{"compound": "the aqueous cleavage of the Si-C bond of Si(CH3)3-CH3 (a cluster model of a low-k organosilicate) by acid hydrolysis with H3O⁺", "system": "3 further explicit waters, etchant at 1 mol/L, dissociative path", "method": "r2SCAN-D4/SMD//B3LYP-D4", "remark": "this method missed its lab check; probably too high, as the hydronium must stay beside the bond", "Gibbs free energy of association of the separated reactants into the reactant complex at 25 °C [kJ mol⁻¹]": 31.5, "Gibbs energy of the first transition state relative to the separated reactants (Si-C breaks and H transfer, 25 °C) [kJ/mol]": 144.3, "Gibbs free energy of the intermediate (bond cleaved, nothing in its place) relative to the separated reactants at 25 °C [kJ mol⁻¹]": 128.1, "free energy of the Si–O bond-forming/H-transfer transition state TS2 at 25 °C relative to the reactants at infinite separation [kJ mol⁻¹]": 136.3, "Gibbs free energy of the product complex relative to the separated reactants at 25 °C [kJ mol⁻¹]": -61.4}
{"compound": "TiI4 adsorbed on bare TiN(100)", "system": "coverage 0.86 per nm², intact", "method": "rev-vdW-DF2", "remark": "the same calculation in r2SCAN+rVV10 missed its lab check; the program warned about an electronic state", "E_ad (negative values indicate attraction to the surface) [eV]": -3.87}
{"compound": "h-BN-like layered hexagonal ZnO (layers held flat)", "system": "at the equilibrium lattice parameters", "method": "r2SCAN+rVV10", "remark": "not checked against measurements", "E − E_wz [meV per formula unit]": 107.6}
{"compound": "H3PO4-mediated aqueous Si–N bond hydrolysis in the Si(NHSiH3)(OSiH3)(OH)-NHSiH3 cluster model of SiO_xN_y", "system": "3 extra explicit H2O, [etchant] = 1 M, associative pathway", "method": "ωB97M-V/C-PCM//B3LYP-D4", "remark": "this method missed its lab check; in ωB97M-V/SMD it lies below a neighboring minimum, so is no barrier from that side", "relative Gibbs energy of TS2 (hydrogen transfer, 25 °C, separated reactants as zero) [kJ mol⁻¹]": 32.6}
{"compound": "amorphous phase of In-Ga-Zn-O with 1:1:2 cation stoichiometry", "system": "O atom (neighbours Ga at 1.80 Å (which has 4 O), Zn at 1.91 Å (4 O), Zn at 1.95 Å (4 O)), defect-free, melt-quenched sample 4, broadened by 1 eV, energy scale aligned to the experimental peak of ZnO", "method": "LAK with a full core hole on r2SCAN geometries", "remark": "such values missed their lab check; a learned potential made the glass", "O K-edge onset energy (σ = 0.25 Mb) [eV]": 532.20, "center of mass of the O K-edge XAS spectrum between 528 and 548 eV [eV]": 538.52, "photon energy of the 1st of 2 absorption maxima at the oxygen K edge [eV]": 534.5, "O K-edge XAS peak position (peak 2 of 2) [eV]": 540.9}
{"compound": "amorphous phase of In-Ga-Zn-O with 2:1:2 cation stoichiometry", "system": "O atom (bonded to 1 In, 1 Ga and 2 Zn; to 1 In, 1 Ga and 1 Zn without the defect; 3.15 Å from the defect) at an O vacancy (charge 0; the missing O was bonded to 2 In, 1 Ga and 1 Zn; nearest metals Zn at 1.5 Å, In at 1.9 Å, Ga at 2.5 Å, In at 2.6 Å and Zn at 3.1 Å)", "method": "r²SCAN", "remark": "not checked against measurements; a learned potential made the glass; with the core hole its sign may differ", "O 1s binding energy shift without final-state effects, relative to the O average in the defect-free film [eV]": 0.10, "initial-state contribution to the O 1s binding energy shift, referenced to the same atom with no defect present [eV]": 0.07}
{"compound": "H3PO4-aided aqueous reaction of water with the SiO2 model cluster Si(OH)F2-OSiH3 that breaks the Si–O bond", "system": "3 extra explicit H2O, [etchant] = 1 M, associative pathway", "method": "ωB97M-V/SMD//B3LYP-D4", "remark": "this method missed its lab check", "contribution of the gas-phase electronic energy to Δ‡G at T = 25 °C [kJ mol⁻¹]": -27.8, "implicit solvation term in ΔG‡ (25 °C) [kJ mol⁻¹]": 13.1, "zero-point energy contribution to the Gibbs free energy of activation at 25 °C [kJ mol⁻¹]": 13.1, "thermal enthalpy component of the free energy barrier at 25 °C [kJ mol⁻¹]": -5.6, "entropy term (-TΔS) of the free energy barrier at 25 °C [kJ mol⁻¹]": 66.7}
{"compound": "gas-phase dissociative electron attachment e⁻ + SnCl2(OMe) → SnCl2 + OCH3⁻", "method": "CCSD(T)//ωB97X-D3(BJ)", "remark": "not checked against measurements", "thermochemical threshold at 0 K [eV]": -0.19}
{"compound": "gaseous CoO(CO)2(NO)", "method": "ωB97X-D3(BJ)", "remark": "spin-contaminated; a species has a lower, rearranged form", "dipole moment [D]": 3.62}
{"compound": "wurtzite AlN co-doped with 12.5% Mg and 12.5% Zr on the cation sublattice, with the dopants forming complete columns along the c axis", "system": "fully relaxed Al36Mg6Zr6N48 supercell", "method": "r²SCAN", "remark": "the same calculation in r2SCAN+rVV10 missed its lab check", "piezoelectric coupling coefficient k_t^2 [%]": 10.5}
{"compound": "zirconium disilicide", "space_group": "No. 63", "system": "Zr monovacancy", "method": "r²SCAN", "remark": "this method missed its lab check on diffusion in compounds", "effective E_f of the defect in stoichiometric material at 300 °C [eV]": 1.10}
{"compound": "monoclinic gallium oxide", "system": "Ga monovacancy, charge +2, spin 3/2, on the Ga site with 4 O at a mean 1.84 Å, about C1 symmetry, nucleus: Ga with 4 O at 1.83 to 1.87 Å, 6.17 Å from the atom with the most spin, mean of 2 alike", "method": "PBEsol on HSE06 geometries", "remark": "a lower, rearranged state exists; the state is in doubt; the ground state is unsure", "e²qQ/h for ⁶⁹Ga [MHz]": -20.7, "site spin magnetisation (Voronoi-cell integration) [electrons]": -0.002}
{"compound": "Ca-substituted polar orthorhombic ZrO2 with Ca on 3.12% of cation sites and 1.56% of the O sites vacant to compensate it", "system": "(001) thin film under -1% epitaxial strain, equal biaxial, one Zr31CaO63 SQS supercell, single-domain, Cartesian 1 along the longest lattice vector of the polar cell, 3 along +P with fluorite as the zero of polarization", "method": "r2SCAN+rVV10", "remark": "not checked against measurements", "elastic stiffness C44 [GPa]": 85, "elastic stiffness C55 [GPa]": 86, "elastic stiffness C66 [GPa]": 123}
{"compound": "the reaction SiBrN(CH3)2* → SiN(CH3)2* + Br* on Si-terminated tetragonal WSi2(112)", "method": "RPBE//rev-vdW-DF2", "activation energy from the adsorbed reactant [eV]": 0.23}
{"compound": "monoclinic ZrO2", "space_group": "P21/c", "system": "interstitial Zr, charge +3, spin 1/2, about C1 symmetry, nucleus: Zr with 7 O at 2.03 to 2.38 Å and 1 Zr at 2.57 Å, part of the defect and with the most spin", "method": "PBEsol on HSE06 geometries", "site spin magnetisation (Voronoi-cell integration) [electrons]": 0.326}
{"compound": "gas-phase reaction YCl2(SH) → YCl2 + SH", "method": "a collision-limit estimate on ωB97M-V//PBE0-D3(BJ)", "remark": "not checked against measurements", "upper limit of log10 k∞ (k∞ in s⁻¹) at 200 °C": -26.6, "upper limit of log10 k∞ (k∞ in s⁻¹) at 300 °C": -18.9, "upper limit of log10 k∞ (k∞ in s⁻¹) at 400 °C": -13.6}